Computed values

Compound	System	Functional	Remark	Result
C$_2$H$_5$* decomposition to CH$_3$CH* + H* on IrSi(011)	-	non-spin-polarized r2SCAN+rVV10//rev-vdW-DF2	the same calculation in rev-vdW-DF2 missed its lab check; these minima needn't be the lowest	forward barrier from the local minimum just before the transition state 0.987 eV; reverse barrier from the local minimum just after the transition state 0.159 eV
gaseous ZnMe(NCO)	name: (isocyanato)(methyl)zinc	binary-encounter-Bethe (BEB) theory on Hartree-Fock orbitals with an ωB97M-V threshold	not checked against measurements	total electron-impact ionization cross section at 100 eV 9.78 Å²; total electron-impact ionization cross section at 200 eV 8.36 Å²; total electron-impact ionization cross section at 500 eV 5.34 Å²; total electron-impact ionization cross section at 1000 eV 3.40 Å²
gaseous ScCl	name: scandium monochloride	PBE0-D3(BJ)//ωB97X-D3(BJ)	not checked against measurements	anion vertical detachment energy 1.11 eV
amorphous SiO$_2$ surface with Si-CH$_3$ species at an areal density of 4.1 nm⁻²	F atom (in C4F5; bonded to C; F-C 1.30 Å) of reacted hexafluorobutadiene (split into C5H3F5 (with CH3 from the slab, with no bond to the surface) and F (on Si)), adsorbate coverage of 0.69 per nm²	PBEsol ΔSCF on r2SCAN+rVV10 geometries	its lab check passed, but had no case like this; one small patch, and a learned potential made the glass; other products may be lower	core-level F 1s binding energy (from the vacuum level of the adsorbate-free surface, calibrated to one measured line) 693.55 eV
Si(001)/SiO$_2$ interface, model 3	Si dangling bond (backed by three Si, a model of the Pb1 centre) with added F near the interface, depth in Si = 1.1 Å, relative to interface 1	r2SCAN	one site in one model; shallow levels aren't counted; a lower structure may be missing	stable charge across the gap of Si 0.00 e
N on O's site in amorphous In-Ga-Zn oxide (In:Ga:Zn = 1:3:2)	mean over 3 sites with 2 In + 1 Ga around the defect's anion, Fermi level at the conduction band minimum, against ½N2 and ½O2	HSE06	a learned potential made the glass; not checked against measurements, and a related check on crystals missed; a single hole may be bound too weakly	formation energy (charge 0) 4.66 eV
clean AlN(10$\bar{1}$0) surface	reacted GaMe3 (split into CH3Ga (on Al and N) and 2 × CH3 (on Al)), adsorbate coverage of 1.08 per nm²	r2SCAN on r2SCAN+rVV10 geometries	other products may be lower	shift of the vacuum level by the adsorbate (relative to the adsorbate-free surface) -0.09 eV
gas-phase ion-pair process e⁻ + MoCl$_3$(NH$_2$) → MoCl$_3$⁺ + NH$_2$⁻ + e⁻	-	CCSD(T)//ωB97X-D3(BJ)	not checked against measurements	thermochemical threshold energy at 0 K 11.33 eV
Sc_i in amorphous Si$_3$N$_4$	electron chemical potential at midgap	HSE06 on r2SCAN geometries	not checked against measurements; a learned potential made the glass; the guest binds to a flaw of the glass in some cells	most stable charge state 1 e
scission of the Si-N bond of Si(OH)$_3$-NH$_2$ (a Si3N4 model cluster) by HF$_2$⁻ in aqueous solution	3 additional explicit water molecules, 1 M etchant, associative mechanism	ωB97M-V/SMD//B3LYP-D4	this method missed its lab check; ωB97M-V's Si-N barriers are far below those from measured etch rates	Gibbs energy barrier at 25 °C (largest rise from the reactants or any minimum reached first) 30.6 kJ/mol; log10 of the Eyring rate per bond in s⁻¹ (25 °C, 1 mol/L of etchant) 7.4; log10 of the second-order Eyring rate constant per bond in L mol⁻¹ s⁻¹ (25 °C, dilute limit) 7.4
gas-phase ion-pair process e⁻ + Pt(PF$_3$)$_4$ → Pt(PF$_3$)$_3$⁺ + PF$_3$⁻ + e⁻	-	r2SCAN-D4//ωB97X-D3(BJ)	not checked against measurements	thermochemical threshold energy at 0 K 9.85 eV
the gas-phase dissociation SF2⁻ → SF + F⁻	-	ωB97M-V//ωB97X-D3(BJ)	not checked against measurements	dissociation energy at 0 K 1.98 eV
wet-etch step in which aqueous H$_3$PO$_4$ breaks the Si-N bond of SiH$_3$-NHSiH$_3$ (a cluster representing high-hydrogen-content nitride or polysilazane)	3 additional explicit water molecules, 1 M etchant, associative pathway, not the lowest path found	PBE0-D3(BJ)/SMD//B3LYP-D4	this method missed its lab check; rough, as a constrained structure stands in for a saddle; ωB97M-V's Si-N barriers are far below those from measured etch rates	Gibbs energy barrier at 25 °C (largest rise from the reactants or any minimum reached first) 64.3 kJ/mol
a parallel bilayer of InSe sliding from AbbA BccB to AbbA CaaC stacking	at -4% biaxial strain, sites lettered from the bottom, anions in capitals	r2SCAN+rVV10	not checked against measurements	lattice constant (fixed at the lone layer's with this strain) 3.845 Å; change in the electrostatic potential step (vacuum above minus below) 16.9 mV; switchable 2D polarization (half the magnitude of the change in the vertical dipole per area) 0.075 pC/m; interlayer binding energy 15.21 meV/Å²; sliding barrier 14.43 meV per unit cell; sliding barrier per area 1.127 meV/Å²
polar o-phase of Hf$_{0.5}$Zr$_{0.5}$O$_2$ (Pca2_1) with Ge substituting 6.25% of the cations and 1.56% of the O sites left vacant without charge compensation	0 GPa, one Hf$_{15}$Zr$_{15}$Ge$_2$O$_{63}$ quasirandom supercell, spatially uniform +P to −P switching, tetragonal pathway	PBEsol	the same calculation in r2SCAN+rVV10 missed its lab check; the tetragonal structure is distorted; real films switch at far lower fields	intrinsic coercive field from the path's steepest slope (forward) 11.8 MV/cm; intrinsic coercive field from the path's steepest slope (backward) 7.3 MV/cm
amorphous In-Ga-Zn-O (In:Ga:Zn = 3:1:1)	In atom (bonded to 5 O; 3.54 Å from the defect) at an O vacancy holding two H (charge +2; as one H on metal and a hydroxyl; the missing O was bonded to 3 In; nearest metals In at 1.8 Å, In at 2.5 Å, In at 2.7 Å, Zn at 3.3 Å and In at 3.5 Å)	HSE06 on r2SCAN geometries	such values missed their lab check, which had only other elements; a learned potential made the glass	quadrupole coupling C_Q of ¹¹⁵In -275 MHz